Formula; Case; Method; Remark; Result
hydrogen transfer from cyclo[CH(SiH)CHCHCHCH]* to the Sc/Si-terminated ScSi(010) surface (forming cyclo[CH(Si)CHCHCHCH]* + H*, axes c < a < b); -; r2SCAN+rVV10//rev-vdW-DF2; "not checked against measurements; the program warned about an electronic state"; reaction energy E_rxn, non-interacting separate adsorbates -0.17 eV
breakdown of Rh(PF₃)₂ already adsorbed on rhodium (111) into Rh(PF₃)* and PF₃*; -; rev-vdW-DF2; this method puts whole depositions too far uphill; reaction energy E_rxn, non-interacting separate adsorbates -0.05 eV
bare TiN(100) slab; "reaction Mo(C6H6)2 → C12H11Mo* + H* (by C-H scission, on the surface's metal atoms) at a full inhibitor layer of bis(dimethylamino)dimethylsilane (bound by SiMe2(NMe2)2 → SiC4H12N* + C2H6N*; 1.1 per nm²), 1.78 nm² cell"; optB88-vdW//r2SCAN+rVV10; "not checked against measurements; a structure isn't fully relaxed"; adsorbed-product state energy with respect to the isolated reactants 0.80 eV
a-HfO₂ surface, no adsorbates; ligand transfer O* + SiF4 → O-SiF3* + F*, which hands F to a top Hf atom (originally bonded to 5 O), 1.19 nm² cell; r2SCAN+rVV10; "not checked against measurements; one patch of a glass that a learned potential made"; "energy change from the separated reactants to the product -2.57 eV; energy change of reaction from isolated reactants to product, best site found -3.00 eV"
clean Mo(110); "reaction MoO2(acac)2 → C10H13MoO6* + H* (by C-H scission; MoO2(acac)2 = bis(acetylacetonato)dioxomolybdenum) at a full inhibitor layer of bis(dimethylamino)dimethylsilane (bound by SiMe2(NMe2)2 → SiC6H17N2* + ½ H2; 2.0 per nm²), 1.54 nm² cell"; optB88-vdW//r2SCAN+rVV10; "not checked against measurements; a product has no bond to the surface, and might desorb; the inhibitors move aside, over an unknown barrier"; adsorbed-product state energy with respect to the isolated reactants -1.26 eV
reaction CHC* + O* → C2* + OH* on the Ru(101̄1) surface; -; RPBE//rev-vdW-DF2; not checked against measurements; reaction energy E_rxn, non-interacting separate adsorbates 1.09 eV
dissociation step *Al(CH₃)₂Cl → *Al(CH₃)Cl + *CH₃ on the (111) facet of Al₃Sc terminated by both Al and Sc; -; rev-vdW-DF2; this method puts whole depositions too far uphill; reaction energy E_rxn, non-interacting separate adsorbates -0.13 eV
splitting of surface-bound Si₂H₆ into 2 surface-bound SiH₃ fragments on silicon-terminated CoSi₂(111); -; RPBE//rev-vdW-DF2; "not checked against measurements; an adsorbed state has a lower form, perhaps behind a barrier"; reaction energy E_rxn, non-interacting separate adsorbates -1.23 eV
the reaction cyclo[CH(SiI3)CHCHCHCH]* → (Cp)* + SiI3* on Ni/Si-terminated NiSi(111); -; r2SCAN+rVV10//rev-vdW-DF2; not checked against measurements; reaction energy E_rxn, non-interacting separate adsorbates -1.19 eV
hydrogen-passivated silicon (001) 2×1 surface at +1.5% strain parallel to the surface; reaction H* + H* → H2(g) (recombinative desorption) at the two atoms of one dimer (Si-H and Si-H), 2.44 nm² cell; HSE06-D3(BJ)//r2SCAN+rVV10 with a ωB97M-V cluster correction; not checked against measurements; "overall reaction energy, products separated 2.30 eV; E_rxn, adsorbed final state, no desorption 2.23 eV; desorption energy of the gaseous product 0.07 eV"
breakdown of CH₃CO already adsorbed on iridium (211) into CH₃* and CO*; -; r2SCAN+rVV10//rev-vdW-DF2; not checked against measurements; reaction energy E_rxn, non-interacting separate adsorbates -0.97 eV
amorphous SiO₂ surface with an OH density of 4.1 nm⁻²; reaction O-H* + Si3H8 → O-SiH(SiH3)2* + H2, 1.45 nm² cell; r2SCAN+rVV10; "not checked against measurements; one patch of a glass that a learned potential made; the slab has a lower form"; "adsorbed-product state energy with respect to the isolated reactants -0.99 eV; ΔE_rxn (separated reactants → separated products) -0.95 eV; desorption energy of the gaseous by-product 0.04 eV"
hydroxylated monoclinic ZrO2(-111), with 4.5 bridging OH per nm²; "reaction [C6H6N]* + MoCl5 → Cl* + [C6H6N]MoCl4 at a full inhibitor layer of aniline (bound by aniline + OH* → C6H6N* + H2O; 2.3 per nm²), less one molecule per cell,, 1.33 nm² cell"; r2SCAN+rVV10; "not checked against measurements; other bonds change too"; ΔE_rxn (separated reactants → separated products) -0.48 eV
dissociation of SiH₄* into SiH₃* and H* on the Si-terminated C54 TiSi₂(111) surface precovered with 10.3 Cl atoms/nm²; 1.36 nm² cell; optB88-vdW//rev-vdW-DF2; "not checked against measurements; the surface itself rearranges; the layer rearranges into a lower form than its reference; an adsorbed state may be short-lived; the layer has a lower arrangement that the search missed; may include a further rebuilding of the surface"; reaction energy E_rxn, non-interacting separate adsorbates 0.29 eV
surface reaction HCOO_ads → CO₂_ads + H_ads on single-crystal W(110); -; optB88-vdW//rev-vdW-DF2; not checked against measurements; reaction energy E_rxn, non-interacting separate adsorbates -0.11 eV
Ge(100)-(2×1), with one Cl on each dimer atom; "etch step (*Ge)GeCl3 + *Ge-Cl → *Ge-*Ge + GeCl4(g), where the two that stay were already bonded before the step (GeCl4 leaving, with a neighbour's Cl; once the site has reacted with 2 HCl), 1.28 nm² cell"; HSE06-D3(BJ)//r2SCAN+rVV10 with a ωB97M-V cluster correction; "r2SCAN+rVV10 missed its lab check on desorption; includes the strain of a crowded layer"; "energy of reaction with the products at infinite separation 1.27 eV; product desorption energy 0.45 eV"